Within SevenNet-l3i5 (machine-learned potential), Tl4GeBi2S (I-42m) is found to have a cell volume per atom of 36.7 Å^3/atom.